r²SCAN+rVV10 gives polar orthorhombic (Pca21) HfO2 with Sr on 3.12% of the cation sites and compensating vacancies on 1.56% of the O sites ((001) film at +3% biaxial strain, one quasi-random Hf31SrO63 cell) (remark: not checked against measurements) an ε_r^S (static, mean) of 25.7, an out-of-plane static dielectric constant at fixed strain of 27.2, an ε_∞ (mean) of 4.64, a static dielectric constant along the long a axis at fixed strain of 20.6, a constant-strain static dielectric constant, b-axis component of 29.4 and a static relative permittivity ε_r along the polar c-axis at constant strain of 27.2.